Task: estimate the SevenNet-0 (machine-learned potential) result for Sr3Ca3Co2CuAl3 (Cm, #8).
Answer: polycrystalline shear modulus in the Voigt-Reuss-Hill approximation 7.57 GPa, Young's modulus E in the Hill approximation 20.36 GPa, maximum zone-centre vibrational frequency of the computational cell 284.2 cm⁻¹, SrCaCuAl–SrCaCoAl mixing energy (R3m endmembers as reference) 3.921 meV per atom, Voigt-Reuss-Hill Poisson ratio ν_VRH 0.345 and longitudinal acoustic velocity (polycrystalline average) 3.283 km/s

Q: What does DFT (PBEsol) give for AgCuSb (F-43m)?
A: The average volume per atom is 18.9 A^3/atom.

Task: estimate the DFT (PBEsol) result for TiVMoCo (F-43m).
Answer: average volume per atom 13.2 A^3/atom

Task: estimate the Stillinger-Weber (force field) result for Cd3Hg3SeTe5 (Pmm2, #25).
Answer: frequency of the lowest Γ-point optical mode (negative values denote imaginary frequencies) 28.78 cm⁻¹

Task: estimate the r2SCAN meta-GGA result for KTaF6 (R-3, #148).
Answer: lattice parameter a 6.435 Å, unit-cell parameter c 15.77 Å, D_calc 2.943 g/cm³, mean nearest-neighbour (NN) spacing 1.999 Å and shortest interatomic distance involving Ta 1.907 Å

Q: What does PET-OMat-S (machine-learned potential) give for IrSi2 (Pnnm, #58)?
A: The θD from elastic constants is 392.3 K.

Q: What does DFT (PBEsol) give for Ba3Ti2S7 (I4/mmm, #139) (remark: without LO-TO splitting)?
A: The maximum zone-center phonon frequency (no LO-TO splitting) is 331 cm⁻¹.

Task: estimate the DFT (PBEsol) result for Fr4ZnAsP (R3m, #160) (remark: doubtful: the gap is so narrow that the bands may be inverted).
Answer: hole conductivity effective mass (directional harmonic mean) 0.837 m_e

Task: estimate the HSE06 hybrid DFT result for CaGe3S4 (Pm, #6) (+2.4% biaxial strain in (010), no Poisson relaxation).
Answer: calculated electronic band gap 1.22 eV

Task: estimate the PBEsol+DMFT result for Zr2RhZn (Fm-3m).
Answer: largest long-lived d-shell local moment in the paramagnetic state 0.109 Bohr magnetons, instantaneous d-shell moment (maximum over sites) 1.248 Bohr magnetons and mass enhancement factor 1.044

Q: What does r2SCAN meta-GGA give for SrBiAsO6 (P312, #149) (+2.4% biaxial strain in (0001), no Poisson relaxation)?
A: The frequency of the lowest Γ-point optical mode (negative values denote imaginary frequencies) is 111.1 cm⁻¹.

Q: What does vdW-DF2 give for PF5 (P63/mmc)?
A: The calculated electronic band gap is 6.79 eV.

Task: estimate the SevenNet-l3i5 (machine-learned potential) result for ScIn3AlN5 (R3m) (+3% uniaxial strain along [1-100]).
Answer: strain-induced change in total energy 6.025 meV per atom and uniaxial tensile stress (negative in compression) 4.428 GPa

Task: estimate the PET-OMAD-S (machine-learned potential) result for tetragonal WO3 (P4/ncc, #130) (under uniaxial strain of +3% in the [110] direction, other dimensions fixed).
Answer: strain-induced change in total energy 13.31 meV per atom and uniaxial tensile stress (negative in compression) 10.29 GPa

Task: estimate the DFT (PBEsol) result for TiPdGe (Pnma, #62).
Answer: enthalpy of formation -0.78 eV per atom

Task: estimate the SCAN result for WCu3 (Pm-3m, #221).
Answer: calculated electronic band gap 0.00 eV